| compound | symmetry | system | method | remark | result |
|---|---|---|---|---|---|
| Ti–Hf pair (neutral atoms, isolated) | - | lowest-energy electronic solution found, interaction potential in units of the bare nucleus–nucleus Coulomb energy | scalar-relativistic r2SCAN | not checked against measurements | Coulomb screening function at an internuclear distance of 0.3 Å 0.117; Coulomb screening function at an internuclear distance of 0.35 Å 0.0909; Coulomb screening function at an internuclear distance of 0.4 Å 0.0709; Coulomb screening function at an internuclear distance of 0.45 Å 0.0554; Coulomb screening function at an internuclear distance of 0.5 Å 0.0438; Coulomb screening function at an internuclear distance of 0.6 Å 0.0286 |
| a-SiO2 (4.1 OH/nm²) | - | 3-hexyne adsorbed, 1.45 nm² of surface per supercell | transition-state theory on ωB97M-V//r2SCAN+rVV10 | not checked against measurements; one patch of a glass that a learned potential made; the slab has a lower form | Arrhenius activation energy E_a,des for desorption of the intact molecule, T = 250 °C 0.74 eV; 150 °C rate constant for desorption as the intact molecule, as log10(k/s⁻¹) 7.6; 250 °C rate constant for desorption as the intact molecule, as log10(k/s⁻¹) 9.3; 350 °C rate constant for desorption as the intact molecule, as log10(k/s⁻¹) 10.4; 450 °C rate constant for desorption as the intact molecule, as log10(k/s⁻¹) 11.2 |
| monoclinic ZrO2(-111) hydroxylated to 4.5 bridged OH groups/nm² | - | Hf atom (in C11H24HfN3; bonded to 3 N and 5 C, and to O of the surface) of reacted HfCp(NMe2)3 (turned into C11H24HfN3 (with H from the slab, on O)), surface concentration Γ = 0.75 nm⁻² | HSE06 ΔSCF on r2SCAN+rVV10 geometries | its lab check passed, but had no case like this; its calibration, in a metal, may not carry over; other products may be lower; less sure for a transition metal in a compound | Hf 4f7/2 BE (vs. E_vac of the adsorbate-free surface, one-point calibration to experiment) 20.48 eV |
| C_Se defect in a free-standing GaSe monolayer | - | - | HSE06 hybrid DFT | not checked against measurements | formation energy when neutral (from graphite and solid Se) 4.44 eV |
| Sc3PbB | Pm-3m | r2SCAN structure | r2SCAN meta-GGA | - | v_F (Fermi-surface average) 2.66 ×10⁵ m/s |
| amorphous Si3N4, surface groups: 4.3 NH2/nm² + 4.3 NH/nm² | - | reaction OctPO3H2 → C8H18O3P* + H* (by O-H scission, opening one of the surface's Si-N bonds; OctPO3H2 = octylphosphonic acid), cell footprint 2.33 nm², gas pressure set to 10 Pa | transition-state theory on ωB97M-V//r2SCAN+rVV10 | r2SCAN+rVV10 missed its lab check on sticking probabilities; a higher saddle may lie on the way; its edge-sharing tetrahedra may be unusually reactive; one patch of a glass that a learned potential made; the product can fall back, so it assumes a further step that takes 1 s; the slab has a lower form | log10 of the net rate per site in s⁻¹ at 150 °C, ignoring competing reactions 2.9; log10 of the net rate per site in s⁻¹ at 250 °C, ignoring competing reactions 2.0; log10 of the net rate per site in s⁻¹ at 350 °C, ignoring competing reactions -0.9; log10 of the net rate per site in s⁻¹ at 450 °C, ignoring competing reactions -3.1 |
| aqueous conversion of [Hf(C2O4)(OH)2(H2O)3] (pentagonal bipyramidal, singlet, ligand bound by 2 carboxyl O) to [Hf(C2O4)(OH)2(H2O)2] (octahedral, singlet, ligand bound by 2 carboxyl O) | - | balanced by liquid water; ligand, in any protonation state: oxalate | PBE0-D3(BJ)/SMD//B3LYP-D4 with no outer waters | not checked against measurements | standard Gibbs energy change (ΔG°, 25 °C) -6.5 kJ mol⁻¹ |
| conversion of surface-bound cyclo[C(CHCH)CHCHCHCHCH] to cyclo[C(CHCH)CCHCHCHCH] by O adatoms, with OH* as co-product, on Mo(321) | - | - | harmonic transition-state theory on rev-vdW-DF2 | this method missed its lab check on barriers; the barrier may be too low, as DFT didn't follow the whole path | log10 k_b (s⁻¹ per site, unit coverages) at 300 °C 5.9 |
| Ir | Fm-3m, No. 225 | molybdenum replacing iridium at the pure edge (1/2)⟨110⟩ dislocation, b = 1/2⟨110⟩, line direction ⟨112⟩, slip plane (111), defect spacing of 9.4 Å along the line | RPBE on PBEsol geometries | the same calculation in r2SCAN missed its lab check in other metals | segregation energy to the dislocation, sign chosen so that positive means attraction 0.36 eV |
| adsorbed GeBr4 on bare Cu(111) | - | coverage 1.14 per nm², reacted: split into GeBr2 (on Cu) and 2 × Br (on Cu), 2 Br-Ge bonds opened | rev-vdW-DF2 | the same calculation in r2SCAN+rVV10 missed its lab check | ΔE_ads, reactive, from the gas phase (exothermic < 0) -3.47 eV |
| monoclinic HfO2 | P21/c | La on Hf's site, charge +2, spin 3/2, about C1 symmetry, nucleus: O with 3 Hf at 2.13 to 2.28 Å and 1 O at 2.37 Å, with the most spin | HSE06 hybrid DFT | a lower, rearranged state exists | principal component of A(¹⁷O) with the smallest absolute value 25.1 MHz; oxygen-17 hyperfine interaction tensor eigenvalue with the middle absolute value 25.2 MHz; oxygen-17 hyperfine interaction tensor eigenvalue farthest from zero -95.6 MHz; core-polarisation term of the isotropic ¹⁷O HFCC 34.2 MHz |
| low-density non-crystalline InGaZnO4 (mass density 5.53 g/cm³) | - | Zn atom (bonded to 4 O; 2.81 Å from the defect) at interstitial H (charge +1; as a hydroxyl; nearest metals Zn at 2.3 Å, Ga at 2.4 Å, Zn at 2.8 Å, Zn at 2.9 Å and Zn at 3.1 Å) | r2SCAN meta-GGA | not checked against measurements; a learned potential made the glass; without the cell's charged background, about 0.2 eV higher per unit of positive charge; with the core hole its sign may differ | Zn 1s binding energy shift without final-state effects, relative to the Zn average in the defect-free film 0.12 eV; initial-state chemical shift of the Zn 1s XPS binding energy from the same atom's defect-free value 0.17 eV |